{"compound": "dissociation of adsorbed Ta(NH)Br₄ to adsorbed TaBr₄ and NH on N-terminated ε-TaN(101̄1)", "method": "optB88-vdW//rev-vdW-DF2", "remark": "this method puts whole depositions too far uphill", "reaction energy (each species adsorbed separately) [eV]": -0.52}
{"compound": "the reaction Ir(hfac)* + O* → Ir* + CF3C(O)2CHC(CF3)O* on Ir(111)", "system": "hfac: hexafluoroacetylacetonate", "method": "optB88-vdW//rev-vdW-DF2", "remark": "the same calculation in rev-vdW-DF2 missed its lab check; the saddle is only one stage's, and another may be higher; DFT didn't follow the whole path", "activation barrier from the separately adsorbed reactants [eV]": 2.12}
{"compound": "the reaction AlH(N(CH3)3)* → AlH* + N(CH3)3* on Rh(111)", "method": "RPBE//rev-vdW-DF2", "remark": "this method puts whole depositions too far uphill", "reaction energy (each species adsorbed separately) [eV]": 0.82}
{"compound": "cubic NiAl", "space_group": "Pm3̄m", "system": "substitutional P impurity at the Al site (PAl)", "method": "PBEsol + defect scattering theory", "remark": "not checked against measurements", "residual resistivity in the dilute limit [μΩ cm per at.%]": 2.74}
{"compound": "clean GaN (112̄0)", "system": "reaction Sc (adatom) + Ga (top layer) → Sc (top layer) + Ga (adatom) (incorporation of an adatom), 1.14 nm² supercell", "method": "r2SCAN+rVV10", "remark": "includes a rearrangement of the surface", "Bader charge of the Sc atom (as an adatom) [e]": 1.66, "Bader charge of the Sc atom (in the top layer) [e]": 1.89}
{"compound": "amorphous InGaZnO_x (In/Ga/Zn molar ratio 2/3/1)", "system": "O atom (neighbours Zn at 1.92 Å (which has 4 O), Ga at 2.12 Å (4 O), In at 2.15 Å (6 O), In at 2.25 Å (6 O); 2.8 Å from the defect) at an O vacancy (charge +1; the missing O was bonded to 1 In and 2 Ga; nearest metals Ga at 1.9 Å, In at 2.6 Å, Ga at 2.8 Å, In at 3.2 Å and Ga at 3.5 Å)", "method": "HSE06 on r2SCAN geometries", "remark": "not checked against measurements; a learned potential made the glass; it may ionize in a larger cell; this form is never the stable one in HSE06", "isotropic ¹⁷O hyperfine coupling [MHz]": -93.0, "principal ¹⁷O hyperfine value (smallest in size) [MHz]": -88.0, "principal ¹⁷O hyperfine value (middle in size) [MHz]": -88.0, "principal ¹⁷O hyperfine value (largest in size) [MHz]": -102}
{"compound": "the reaction Ru(dmbd)(CO)3* → Ru(CH3C(CH)C(CH2)CH3)(CO)3* + H* on Ru(0001) precovered with 0.6 dmbd per nm²", "system": "1.59 nm² cell, dmbd: 2,3-dimethylbutadiene", "method": "RPBE//rev-vdW-DF2", "remark": "DFT didn't follow the whole path", "energy of the transition state relative to the gas-phase reactant [eV]": -0.36, "energy of the transition state less that on the clean surface, both relative to the gas [eV]": -0.01}
{"compound": "gas-phase dissociation YH(NHMe)2⁻ → Y(NHMe)2⁻ + H", "method": "ωB97M-V//ωB97X-D3(BJ)", "remark": "not checked against measurements", "dissociation energy at 0 K [eV]": 2.66}
{"compound": "amorphous InGaZnO4", "system": "Zn atom (bonded to 4 O; 3.47 Å from the defect) at an O vacancy holding two H (charge +2; as one H on metal and a hydroxyl; the missing O was bonded to 3 In and 1 Zn; nearest metals Zn at 1.7 Å, In at 2.2 Å, In at 2.3 Å, In at 2.5 Å and Zn at 3.0 Å)", "method": "r²SCAN", "remark": "such values missed their lab check; a learned potential made the glass", "quadrupole coupling C_Q of ⁶⁷Zn [MHz]": -12.2, "field-gradient asymmetry η": 0.36}
{"compound": "breaking of the Si-O bond of Si(OH)₂-O by HF under aqueous conditions in strained SiO₂ modeled as the cyclic cluster Si(OH)₂O(SiH₂O)₂", "system": "associative attack at 1 molar etchant, with 3 more water molecules included explicitly", "method": "r2SCAN-D4/SMD//B3LYP-D4", "remark": "this method missed its lab check; in ωB97M-V/SMD it lies below a neighboring minimum, so is no barrier from that side", "Gibbs energy of the second transition state relative to the separated reactants (Si-O breaks and H transfer, 25 °C) [kJ/mol]": 36.6}
{"compound": "heavily tellurium-doped Si₃Ge (P-4m2) with 12.5% germanium-site substitution (1.5×10²¹ cm⁻³)", "system": "ordered alloy supercell, periodic charge-neutral doping, pristine r2SCAN lattice constants, SOC not included", "method": "HSE06 on r2SCAN geometries", "remark": "not checked against measurements", "number of free electrons per dopant": 2, "calculated band gap of the undoped host [eV]": 0.905}
{"compound": "the transition state in the aqueous cleavage of the Si-C bond of Si(CH2SiH3)F2-CH2SiH3 (a cluster model of SiC or SiCO) by water", "system": "3 further explicit waters, in pure water, direct path with no adduct; at this point: Si-O forms, Si-C breaks and 4 H transfers", "method": "ωB97M-V/SMD//B3LYP-D4", "Si-C Wiberg bond order (bond to the leaving group)": 0.36, "intrinsic atomic orbital charge on the central Si [e]": 1.84, "intrinsic atomic orbital charge on the leaving C [e]": -1.13, "Si-O Wiberg bond order (forming bond)": 0.69}
{"compound": "Si2N2O", "space_group": "Cmc21", "system": "C on N's site, charge 0, spin 1/2, about C1 symmetry, nucleus: C with 3 Si at 1.80 to 1.81 Å, part of the defect and with the most spin", "method": "r2SCAN on HSE06 geometries", "net spin on the atom (in its Voronoi cell) [electrons]": 0.788}
{"compound": "Si3Ge (P-4m2) with As on 4.17% of the Si sites (1.5×10²¹ cm⁻³)", "system": "ordered alloy, periodic array of neutral dopants, site beside 2 Si and 2 Ge, at the undoped r2SCAN lattice, site symmetry mm2, no spin-orbit coupling", "method": "r²SCAN", "remark": "the same calculation in HSE06 missed its lab check; another form is close in energy, and other methods may prefer it", "optical effective mass along c (undoped host with as many electrons in rigid bands) [m_e]": 0.491, "optical effective mass perpendicular to c (undoped host with as many electrons in rigid bands) [m_e]": 0.447}
{"compound": "isolated Cu adatom on a monolayer of Ni grown pseudomorphically on Cu(111)", "method": "r2SCAN+rVV10", "remark": "not checked against measurements; the added element's arrangement is assumed", "hopping diffusion barrier in the easiest direction [eV]": 0.067}
{"compound": "the gas-phase dissociation SeCl(NCO)⁻ → Se(NCO) + Cl⁻", "method": "ωB97M-V//ωB97X-D3(BJ)", "remark": "not checked against measurements", "dissociation energy at 0 K [eV]": 1.18}
{"compound": "a free-standing (011) film of 8 cation layers cut from polar orthorhombic (Pca21) ZrO2", "system": "polar axis c, with 4 H2O taken up on each face and 1 × (H⁺ taken off on the positive face and H⁺ added on the negative face) per 38 Å² cell", "method": "r2SCAN+rVV10", "remark": "the same calculation in HSE06 missed its lab check; some molecules are loosely bound and turn easily; sensitive to the arrangement of H; the k-mesh can miss a band edge", "ionisation energy (from the bulk band edge, polarization's positive face) [eV]": 7.06, "ionisation energy (from the bulk band edge, polarization's negative face) [eV]": 6.12}
{"compound": "CsCl-type RuAl", "system": "substitutional In impurity at the Ru site (InRu)", "method": "r²SCAN", "remark": "not checked against measurements", "relaxation volume [Å³]": 7.9, "slope of the formation energy with tensile biaxial strain in the (001) plane [meV/%]": -117, "slope of the formation energy with tensile strain under uniaxial stress along [100] [meV/%]": -40}
{"compound": "diamond cubic Si", "space_group": "Fd-3m", "system": "interstitial H next to interstitial O, in its lowest form at each charge", "method": "DD-r2SCAN", "lowest principal value of the elastic dipole (positive if it expands the crystal) (charge -1, Fermi level at the valence band top) [eV]": 4.2, "middle principal value of the elastic dipole (positive if it expands the crystal) (charge -1, Fermi level at the valence band top) [eV]": 4.2, "highest principal value of the elastic dipole (positive if it expands the crystal) (charge -1, Fermi level at the valence band top) [eV]": 13.5}
{"compound": "α-cristobalite SiO₂(101) surface with 4.9 single silanol groups/nm²", "system": "reaction O-AlMe2* + OH → O-AlMe(OH)* + Me (ligand's substitution by a radical; following O-H* + AlMe3 → O-AlMe2* + CH4; the grafted Al is bonded to one O and one OH of the surface), cell area 1.63 nm²", "method": "HSE06-D3(BJ)//r2SCAN+rVV10 with a ωB97M-V cluster correction", "remark": "not checked against measurements", "transition-state energy (relative to the separated reactants) [eV]": -1.98, "reverse barrier (from an intermediate) [eV]": 0.45, "overall barrier (largest rise from any state to a later one, desorption included) [eV]": 0.22}
{"compound": "gaseous Ga(allyl)2", "system": "name: bis(allyl)gallium", "method": "ωB97M-V//ωB97X-D3(BJ)", "C 2p share of the orbital emptied by vertical ionization [%]": 35, "Ga 4p share of the orbital emptied by vertical ionization [%]": 35, "Ga 4s share of the orbital emptied by vertical ionization [%]": 20, "share of the orbital emptied by vertical ionization that lies outside the free atoms' occupied shells [%]": 6, "root-mean-square radius of the orbital emptied by vertical ionization [Å]": 2.2}
{"compound": "a-Si₃N₄ slab terminated by NH₂ (4.3 nm⁻²) and NH (4.3 nm⁻²)", "system": "tris(acetylacetonato)ruthenium adsorbed on a full inhibitor layer of acetic acid (bound by AcOH + NH2* → C2H3O2* + NH3; 4.3 per nm²), less one molecule per cell,, at a gas pressure of 10 Pa, in a 1.16 nm² simulation cell", "method": "transition-state theory on r2SCAN+rVV10", "remark": "not checked against measurements; one patch of a glass that a learned potential made; the slab has a lower form; with estimated vibrations", "log10 of the equilibrium fractional coverage by the intact molecule, ignoring reactions (250 °C)": -5.0}
{"compound": "amorphous Ga₂O₃", "system": "O atom (bonded to 4 Ga; to 3 Ga without the defect; 3.76 Å from the defect) at interstitial H (charge -1; as a hydroxyl; nearest metals Ga at 2.2 Å, Ga at 2.7 Å, Ga at 3.0 Å, Ga at 3.2 Å and Ga at 3.3 Å)", "method": "LAK on r2SCAN geometries", "remark": "such values missed their lab check; a learned potential made the glass; metals trap two of the electrons, and in HSE06 such forms are almost never as stable as charge +1; includes a lasting rearrangement of the glass", "quadrupole coupling C_Q of ¹⁷O [MHz]": -3.74}
{"compound": "free-standing (101) slab of tetragonal (P42/nmc) Hf₀.₅Zr₀.₅O₂ with 5 cation layers", "system": "alternating Hf/Zr planes, coverage of 4 O_ads (peroxo) per 45 Å² per side, indexed to a 3.6 × 3.6 × 5.2 Å cell", "method": "r2SCAN+rVV10", "remark": "not checked against measurements; it may have no barrier to the lower form; only metastable", "mean bond length of O bound to 3 cations (at the face with the lower vacuum level) [Å]": 2.08, "mean Bader charge of O bound to 3 cations (at the face with the lower vacuum level) [e]": -1.29, "mean bond length of O bound to 4 cations (at the face with the lower vacuum level) [Å]": 2.21, "mean Bader charge of O bound to 4 cations (at the face with the lower vacuum level) [e]": -1.34, "mean bond length of peroxide O bound to 2 cations (at the face with the lower vacuum level) [Å]": 2.20, "mean Bader charge of peroxide O bound to 2 cations (at the face with the lower vacuum level) [e]": -0.64}